Calculated properties

TaTiN2 (P4/mmm) by GGA-PBE (remark: doubtful: it includes the strain energy of another functional's geometry) -> formation energy -1.30 eV/atom